{"formula": "cubic rhodium aluminide", "sg": "Pm-3m", "case": "interstitial phosphorus (P_i) diffusion, exposed to PH3 and H2 at 1 bar each, extrapolated from infinite dilution, ignoring compound formation", "xc": "r²SCAN+rVV10 + harmonic transition-state theory on rescaled r²SCAN geometries and vibrations", "remark": "not checked against measurements; the small cell strains the interstitial, raising its energy; the small cell strains the saddle, raising its energy", "log10 P (permeability in atoms/m/s, T = 100 °C)": -62.5, "log10 P (permeability in atoms/m/s, T = 400 °C)": -24.3, "log10 P (permeability in atoms/m/s, T = 800 °C)": -6.5}
{"formula": "cubic platinum dialuminide", "sg": "Fm-3m", "case": "interstitial phosphorus (P_i) diffusion, P_Pt at rest (Pt ejected), p(PH3) = p(H2) = 1 bar, infinite dilution, compound formation suppressed", "xc": "RPBE + harmonic transition-state theory on rescaled r²SCAN geometries and vibrations", "remark": "not checked against measurements; the lowest interstitial has a host atom off its site, which may take a high barrier to reach; in the undisturbed crystal it would dissolve less, bind to vacancies much more strongly and perhaps move faster; reaching this path from the most stable site may cost more", "log10 P (permeability in atoms/m/s, T = 100 °C)": -5.3}
{"formula": "tetragonal ruthenium dioxide", "sg": "P4_2/mnm", "case": "interstitial carbon (C_i) diffusion, CH4/H2 atmosphere with 1 bar of each gas, along the fastest direction [001], extrapolated from the dilute regime assuming no compound forms", "xc": "r²SCAN+rVV10 + harmonic transition-state theory on rescaled r²SCAN geometries and vibrations", "remark": "not checked against measurements; run without spin, though r2SCAN would give the crystal moments; one hop wasn't confirmed by a DFT saddle, so a barrier may be higher", "log10 P (permeability in atoms/m/s, T = 100 °C)": -34.5, "log10 P (permeability in atoms/m/s, T = 400 °C)": -7.1, "log10 P (permeability in atoms/m/s, T = 800 °C)": 5.8}
{"formula": "TaB2", "sg": "P6/mmm", "case": "F migration by the interstitial mechanism, in the fastest direction, within the (001) plane, under 1 bar of F2, as if the solution stayed dilute and no compound formed", "xc": "PBEsol + harmonic transition-state theory on rescaled r²SCAN geometries and vibrations", "remark": "not checked against measurements; the real crystal is probably full of vacancies, unlike this ideal one", "log10 P (permeability in atoms/m/s, T = 100 °C)": -36.0, "log10 P (permeability in atoms/m/s, T = 400 °C)": -12.1, "log10 P (permeability in atoms/m/s, T = 800 °C)": -1.0}
{"formula": "tetragonal AlTiN2", "sg": "I4_1/amd", "case": "interstitial sulfur (S_i) diffusion, S on the N site with that N atom displaced, fastest direction, in the (001) plane, 1 bar each of H2S and H2, dilute limit, no compound formation", "xc": "RPBE + harmonic transition-state theory on rescaled r²SCAN geometries and vibrations", "remark": "not checked against measurements; the small cell strains the interstitial, raising its energy; the small cell strains the saddle, raising its energy; one saddle of the network is mostly a move of host atoms, with an assumed prefactor; a lower path may have been missed", "log10 P (permeability in atoms/m/s, T = 100 °C)": -106.2, "log10 P (permeability in atoms/m/s, T = 400 °C)": -50.3, "log10 P (permeability in atoms/m/s, T = 800 °C)": -24.2}
{"formula": "tetragonal Ta4N5", "sg": "I4/m", "case": "interstitial oxygen (O_i) diffusion, H2O/H2 atmosphere with 1 bar of each gas, along the fastest direction [001], extrapolated from the dilute regime assuming no compound forms", "xc": "RPBE + harmonic transition-state theory on rescaled r²SCAN geometries and vibrations", "remark": "not checked against measurements", "log10 P (permeability in atoms/m/s, T = 100 °C)": -48.9, "log10 P (permeability in atoms/m/s, T = 400 °C)": -18.1, "log10 P (permeability in atoms/m/s, T = 800 °C)": -3.7}
{"formula": "trigonal divanadium nitride", "sg": "P-31m", "case": "interstitial oxygen (O_i) diffusion, direction of highest diffusivity, in the (001) plane, exposed to O2 at 1 bar, treated as a dilute solid solution with no compound precipitation", "xc": "r²SCAN+rVV10 + harmonic transition-state theory on rescaled r²SCAN geometries and vibrations", "remark": "not checked against measurements; one saddle of the network is mostly a move of host atoms, with an assumed prefactor; beyond the dilute limit, so only a formal value", "log10 P (permeability in atoms/m/s, T = 100 °C)": 29.6, "log10 P (permeability in atoms/m/s, T = 400 °C)": 24.1, "log10 P (permeability in atoms/m/s, T = 800 °C)": 21.6}
{"formula": "cubic palladium", "sg": "Fm-3m", "case": "interstitial bromine (Br_i) diffusion, exposed to Br2 at 1 bar, extrapolated from infinite dilution, ignoring compound formation", "xc": "r²SCAN + harmonic transition-state theory", "remark": "not checked against measurements; run without spin, though r2SCAN would give the crystal moments; the small cell strains the interstitial, raising its energy; the small cell strains the saddle, raising its energy; the barrier differs much at the rougher settings that chose the path", "log10 P (permeability in atoms/m/s, T = 100 °C)": -41.4, "log10 P (permeability in atoms/m/s, T = 400 °C)": -14.9, "log10 P (permeability in atoms/m/s, T = 800 °C)": -2.6}
{"formula": "tetragonal dititanium nitride", "sg": "P4_2/mnm", "case": "interstitial chlorine (Cl_i) diffusion, Cl on the N site with that atom kicked out in the ground state, along the fastest diffusion direction, [001], at 1 bar Cl2, assuming a dilute solution and no compound formation", "xc": "RPBE + harmonic transition-state theory on rescaled r²SCAN geometries and vibrations", "remark": "not checked against measurements; the lowest interstitial has a host atom off its site, which may take a high barrier to reach; in the undisturbed crystal it would dissolve less, bind to vacancies more strongly and perhaps move faster; one saddle of the network is mostly a move of host atoms, with an assumed prefactor; reaching this path from the most stable site may cost more", "log10 P (permeability in atoms/m/s, T = 100 °C)": -15.5, "log10 P (permeability in atoms/m/s, T = 400 °C)": -1.0, "log10 P (permeability in atoms/m/s, T = 800 °C)": 5.8}
{"formula": "IrSi", "sg": "Pnma", "case": "Ar migration by the interstitial mechanism, on the way Ar takes a site of Si and pushes that atom out, in the fastest direction, along [010], under 1 bar of Ar, as if the solution stayed dilute and no compound formed", "xc": "RPBE + harmonic transition-state theory on rescaled r²SCAN geometries and vibrations", "remark": "not checked against measurements; the small cell strains the interstitial, raising its energy; the small cell strains the saddle, raising its energy; one saddle of the network is mostly a move of host atoms, with an assumed prefactor; a lower path may have been missed", "log10 P (permeability in atoms/m/s, T = 100 °C)": -123.6, "log10 P (permeability in atoms/m/s, T = 400 °C)": -62.0, "log10 P (permeability in atoms/m/s, T = 800 °C)": -33.4}
{"formula": "TiSi", "sg": "Pnma", "case": "I migration by the interstitial mechanism, at rest I takes a site of Si and pushes that atom out, in the fastest direction, along [100], under 1 bar each of HI and H2, as if the solution stayed dilute and no compound formed", "xc": "r²SCAN + harmonic transition-state theory", "remark": "not checked against measurements; the lowest interstitial has a host atom off its site, which may take a high barrier to reach; in the undisturbed crystal it would dissolve less, bind to vacancies much more strongly and perhaps move faster; the small cell strains the interstitial, raising its energy; the small cell strains the saddle, raising its energy; one saddle of the network is mostly a move of host atoms, with an assumed prefactor", "log10 P (permeability in atoms/m/s, T = 100 °C)": -124.7, "log10 P (permeability in atoms/m/s, T = 400 °C)": -61.6, "log10 P (permeability in atoms/m/s, T = 800 °C)": -32.3}
{"formula": "cubic niobium carbide", "sg": "Fm-3m", "case": "interstitial fluorine (F_i) diffusion, F_C at rest (C ejected), p(F2) = 1 bar, infinite dilution, compound formation suppressed", "xc": "PBEsol + harmonic transition-state theory on rescaled r²SCAN geometries and vibrations", "remark": "not checked against measurements; the defect's cell may have distorted, which slightly raises its energy; one saddle of the network is mostly a move of host atoms, with an assumed prefactor", "log10 P (permeability in atoms/m/s, T = 100 °C)": -34.2, "log10 P (permeability in atoms/m/s, T = 400 °C)": -11.1, "log10 P (permeability in atoms/m/s, T = 800 °C)": -0.2}
{"formula": "orthorhombic dimolybdenum carbide", "sg": "Pbcn", "case": "interstitial chlorine (Cl_i) diffusion, HCl/H2 atmosphere with 1 bar of each gas, along the fastest direction [001], extrapolated from the dilute regime assuming no compound forms", "xc": "r²SCAN+rVV10 + harmonic transition-state theory on rescaled r²SCAN geometries and vibrations", "remark": "not checked against measurements; the lowest interstitial has a host atom off its site, which may take a high barrier to reach; in the undisturbed crystal it would dissolve less, bind to vacancies more strongly and perhaps move faster; the small cell strains the saddle, raising its energy; one saddle of the network is mostly a move of host atoms, with an assumed prefactor; reaching this path from the most stable site may cost more", "log10 P (permeability in atoms/m/s, T = 100 °C)": -69.2, "log10 P (permeability in atoms/m/s, T = 400 °C)": -31.0, "log10 P (permeability in atoms/m/s, T = 800 °C)": -13.2}
{"formula": "cubic trinickel aluminide", "sg": "Pm-3m", "case": "interstitial iodine (I_i) diffusion, I_Al at rest (Al ejected), p(I2) = 1 bar, infinite dilution, compound formation suppressed", "xc": "r²SCAN + harmonic transition-state theory", "remark": "not checked against measurements; run without spin, though r2SCAN would give the crystal moments; the lowest interstitial has a host atom off its site, which may take a high barrier to reach; in the undisturbed crystal it would dissolve less, bind to vacancies much more strongly and perhaps move faster; the small cell strains the interstitial, raising its energy; the small cell strains the saddle, raising its energy; one saddle of the network is mostly a move of host atoms, with an assumed prefactor; reaching this path from the most stable site may cost more", "log10 P (permeability in atoms/m/s, T = 100 °C)": -88.9, "log10 P (permeability in atoms/m/s, T = 400 °C)": -41.6, "log10 P (permeability in atoms/m/s, T = 800 °C)": -19.7}
{"formula": "cubic cobalt aluminide", "sg": "Pm-3m", "case": "interstitial phosphorus (P_i) diffusion, exposed to PH3 and H2 at 1 bar each, extrapolated from infinite dilution, ignoring compound formation", "xc": "RPBE + harmonic transition-state theory on rescaled r²SCAN geometries and vibrations", "remark": "not checked against measurements; run without spin, though r2SCAN would give the crystal moments; the small cell strains the interstitial, raising its energy; the small cell strains the saddle, raising its energy", "log10 P (permeability in atoms/m/s, T = 100 °C)": -51.8, "log10 P (permeability in atoms/m/s, T = 400 °C)": -18.5, "log10 P (permeability in atoms/m/s, T = 800 °C)": -3.0}
{"formula": "hexagonal tantalum nitride", "sg": "P-62m", "case": "interstitial oxygen (O_i) diffusion, O takes an N lattice site and ejects that atom along the path, in the (001) plane along its fastest direction, under 1 bar of O2 gas, ideal dilute solution with no compound formed", "xc": "r²SCAN + harmonic transition-state theory", "remark": "not checked against measurements; a lower path may have been missed; beyond the dilute limit, so only a formal value", "log10 P (permeability in atoms/m/s, T = 100 °C)": -17.4, "log10 P (permeability in atoms/m/s, T = 400 °C)": -1.4, "log10 P (permeability in atoms/m/s, T = 800 °C)": 6.1}